Computed values

According to harmonic transition-state theory on RPBE//rev-vdW-DF2, the reaction Mo(PhEt)2* → Mo(cyclo[C(CHCH3)CHCHCHCHCH])(PhEt)* + H* on Mo(110) (PhEt: ethylbenzene) has a log10 of the backward rate constant in s⁻¹ (300 °C, per site at unit coverages) of -9.9 and a log10 of the reaction probability per collision from the gas (300 °C) of -9.5.

At the harmonic transition-state theory on rev-vdW-DF2 level, the reaction IrCl3* + H* → IrCl2* + HCl* on Ir(111) (remark: this method missed its lab check on barriers; a bond is so stretched that an adsorbate may be little more than its pieces; only an estimate, as no saddle converged) shows a log10 of the backward rate constant in s⁻¹ (300 °C, per site at unit coverages) of 10.6.

At the harmonic transition-state theory on RPBE//rev-vdW-DF2 level, HBr* + * → Br* + H* on Al/Sc-terminated Al3Sc(111), with * a surface site (remark: the saddle is mainly another motion than the bond's breaking) shows a log10 of the backward rate constant in s⁻¹ (300 °C, per site at unit coverages) of -1.0 and a log10 of the reaction probability per collision from the gas (300 °C) of -1.2.

According to harmonic transition-state theory on r2SCAN+rVV10//rev-vdW-DF2, the loss of one H atom from adsorbed SiHCH3 to the Ni(111) surface, leaving SiCH3* and H* (remark: the same calculation in rev-vdW-DF2 missed its lab check on barriers; a stray imaginary mode, so a lower structure may lie near; no saddle was found on the path) has a log10 of the backward rate constant in s⁻¹ (300 °C, per site at unit coverages) of 10.5.

At the harmonic transition-state theory on r2SCAN+rVV10//rev-vdW-DF2 level, SiClI* → SiCl* + I* on the Si-terminated TaSi2(10-12) surface (remark: the same calculation in rev-vdW-DF2 missed its lab check on barriers; the surface itself rearranges) shows a log10 of the backward rate constant in s⁻¹ (300 °C, per site at unit coverages) of 3.9.

At the harmonic transition-state theory on rev-vdW-DF2 level, the fragmentation of surface-bound SiF into adsorbed F and Si atoms on the Ni-terminated (100) facet of δ-Ni2Si (Miller indices for b < a < c) (remark: this method missed its lab check on barriers; the surface itself rearranges) shows a log10 of the backward rate constant in s⁻¹ (300 °C, per site at unit coverages) of 8.0.

According to harmonic transition-state theory on RPBE//rev-vdW-DF2, the bond-breaking step that turns adsorbed SiFN(CH3)2 into adsorbed SiN(CH3)2 plus fluorine adatom on Ni/Si-terminated NiSi(111) has a log10 of the backward rate constant in s⁻¹ (300 °C, per site at unit coverages) of 3.8.

According to harmonic transition-state theory on RPBE//rev-vdW-DF2, the elementary step Si3H8* → SiH3SiHSiH3* + H* on Si-terminated MoSi2(10-11) (hexagonal phase) (remark: the saddle is mainly another motion than the bond's breaking) has a log10 of the backward rate constant in s⁻¹ (300 °C, per site at unit coverages) of 3.2 and a log10 of the reaction probability per collision from the gas (300 °C) of -9.7.

According to harmonic transition-state theory on RPBE//rev-vdW-DF2, the reaction Al(CH3CH(CH2)CH3)2(CH2CHCH2)* → Al(CH3CH(CH2)CH3)(CH2CHCH2)* + CH3CH(CH2)CH3* on Al/Co-terminated CoAl(110) has a log10 of the backward rate constant in s⁻¹ (300 °C, per site at unit coverages) of 3.2 and a log10 of the reaction probability per collision from the gas (300 °C) of -3.3.

According to harmonic transition-state theory on rev-vdW-DF2, BCl2(ads) → BCl(ads) + Cl(ads) on Ru(0001) at a B precoverage of 23.6 nm⁻² (surface cell area 1.02 nm²) (remark: this method missed its lab check on clean surfaces' barriers; the surface itself rearranges; the layer has a lower arrangement that the search missed; the barrier may be too high, as the path starts above the reactants' lowest state; the layer rearranges into a lower form than its reference; the search may have missed a lower arrangement of the layer) has a log10 of the backward rate constant in s⁻¹ (300 °C, per site at unit coverages) of 1.8.

At the harmonic transition-state theory on RPBE//rev-vdW-DF2 level, Ta(NH)Cl4* → Ta(NH)Cl3* + Cl* on the N-terminated ε-TaN(10-11) surface (remark: the path may not begin at the reactant's pose) shows a log10 of the backward rate constant in s⁻¹ (300 °C, per site at unit coverages) of -1.1.

According to harmonic transition-state theory on r2SCAN+rVV10//rev-vdW-DF2, the reaction CuCl* + H* → Cu* + HCl* on Al-terminated θ-CuAl2(001) (remark: the same calculation in rev-vdW-DF2 missed its lab check on barriers; the surface itself rearranges) has a log10 of the backward rate constant in s⁻¹ (300 °C, per site at unit coverages) of 10.6.

According to harmonic transition-state theory on optB88-vdW//rev-vdW-DF2, the reaction of Al(N(CH3)2)2* with RuCl2(CO)3* to form Al(N(CH3)2)2Cl* and RuCl(CO)3* on Al-terminated RuAl(100) (remark: the same calculation in rev-vdW-DF2 missed its lab check on barriers; close to its periodic image, so may depend on the cell's size; a lower path, on which other bonds change too, may exist) has a log10 of the backward rate constant in s⁻¹ (300 °C, per site at unit coverages) of 2.0.

At the harmonic transition-state theory on optB88-vdW//rev-vdW-DF2 level, dissociation of Cl from adsorbed SiCl3OC(CH3)(CHC(CH3)(O)), leaving SiCl2OC(CH3)(CHC(CH3)(O))* with Cl* also adsorbed, on the Co/Si-terminated (100) facet of CoSi (remark: the same calculation in rev-vdW-DF2 missed its lab check on barriers) shows a log10 of the backward rate constant in s⁻¹ (300 °C, per site at unit coverages) of -3.4 and a log10 of the reaction probability per collision from the gas (300 °C) of 0.0.

At the harmonic transition-state theory on RPBE//rev-vdW-DF2 level, the reaction Al(CH3CH(CH2)CH3)2Cl* → Al(CH3CH(CH2)CH3)Cl* + CH3CH(CH2)CH3* on Al-terminated Al3Ta(110) shows a log10 of the backward rate constant in s⁻¹ (300 °C, per site at unit coverages) of 9.5 and a log10 of the reaction probability per collision from the gas (300 °C) of -5.1.

At the harmonic transition-state theory on optB88-vdW//rev-vdW-DF2 level, the reaction TiCpCl3* + H* → TiCl3* + CpH* on Si-terminated C49-TiSi2(021) (axes a < c < b) (remark: the same calculation in rev-vdW-DF2 missed its lab check on barriers; the surface itself rearranges; only an estimate, as no saddle converged) shows a log10 of the backward rate constant in s⁻¹ (300 °C, per site at unit coverages) of -0.8.